Simulation summary

Within r2SCAN, from the Fermi surface, Nb5SiB2 [I4/mcm] is found to have a mean plasma frequency of 3.12 eV.
NiY4S3 [P2/c, No. 13] was studied in r2SCAN with the coupling to phonons, where its Sommerfeld coefficient γ in r2SCAN, with any correction for spin-orbit coupling equals 8.70 mJ/(mol K²).
Within linear response in r2SCAN, Al6Ag5 [C2/m, No. 12] is found to have an electron-phonon coupling λ of 0.39.
Within r2SCAN+rVV10, MoNb2 [I4/mmm, No. 139] is found to have a ratio of the second-greatest to the greatest of the three principal plasma energies of 1, a share of sunlight that a flat surface absorbs of 32 %, a transmittance of daylight through a film 10 nm thick of 16 %, a plasmonic quality −ε1/ε2 at 633 nm of 0.11, a reflectance at 633 nm of 60 % and a contrast of the reflectance between polarisations at 633 nm of 1 points.
Within DFT (r2SCAN), Zr2FeGe2 [C2/m] is found to have a density of 7.37 g/cm³, an energy above competing phases of 37 meV/atom, a cohesive energy of 5.44 eV/atom and a states at Fermi level of 0.41 per eV per atom.
Within DFT (r2SCAN), La4CoBi2 [I4/mmm] is found to have a spread of the superconducting gap over the Fermi surface in r2SCAN of 63 %, a coherence length without defects of 132.5 nm, a London penetration depth without defects in r2SCAN of 104 nm, a product of λ and the phonons' mean square energy in r2SCAN of 66 meV² and a logarithmic mean energy of the phonons that couple in r2SCAN of 9.1 meV.
Within Boltzmann equation in the hybrid HSE06+D3, haydeeite (Cu3MgO6H6Cl2) (remark: without scattering by spins) is found to have a ratio of the best direction's lattice thermal conductivity to the worst's at 300 K by the Boltzmann equation in HSE06 of 2.68, a lattice thermal conductivity in its worst direction at 300 K by the Boltzmann equation in HSE06 of 2.25 W/(m K) and a mean lattice thermal conductivity in HSE06 at 300 K of 4.8 W/(m K).
Within hybrid DFT (HSE06), AlGa2N3 [Cmc21, No. 36] is found to have a formation energy of -0.9 eV/atom.
Cu2SiSe3 [Cc] was studied in hybrid DFT (HSE06), where its calculated least direct gap equals 1.46 eV.
Within HSE06 with spin-orbit coupling where it matters, at 300 K, Sn2InI5 [I4/mcm, No. 140] is found to have a density-of-states mass of the electrons in HSE06 of 0.89 mₑ.
Within anisotropic Eliashberg theory in r2SCAN, hcp cadmium metal (spin-orbit: if heavy) is found to have a superconducting temperature by anisotropic Eliashberg theory in r2SCAN, with any correction for spin-orbit coupling of 2.7 K.
Within DFT (r2SCAN), ScNiIrSi3 [I4/mmm] is found to have a formation energy of -0.8 eV/atom.
Sb3AsTe6 [R3m, No. 160] was studied in r2SCAN+D4 with independent particles and HSE06's gap, where absorption reaches 1 per μm (remark: by direct transitions alone, 0.08 eV above the indirect gap), where its photon energy at which absorption reaches 1 per μm equals 0.53 eV.
CdNa2TeS [P3m1, No. 156] was studied in AMSET without the carriers' screening of phonons (r2SCAN's bands fitted to HSE06's, with spin-orbit coupling), where its mobility of holes at 600 K by AMSET equals 7 cm²/(V s), its peak power factor with holes at 600 K by AMSET equals 3.4 μW/(cm K²), its Seebeck coefficient with 10¹⁹ holes per cm³ at 600 K by AMSET equals 357 μV/K, its peak figure of merit with holes at 600 K for an assumed lattice equals 0.17, its mobility of holes at 600 K by AMSET along the second-best axis equals 11 cm²/(V s) and its rate at which polar phonons scatter holes in the pure crystal at 600 K equals 349.6 per ps.
Within DFT (r2SCAN), Sc4NS3 [Cmmm, No. 65] is found to have a shear modulus of 82 GPa and a Young's modulus of 201 GPa.
Within an independent-particle absorption spectrum (r2SCAN, shifted to HSE06's gap), wurtzite-derived magnesium germanium nitride is found to have a calculated height of the onset of absorption above the band gap of 0.07 eV, a birefringence at 589 nm of 0.026 and a refractive index at 589 nm of 2.14.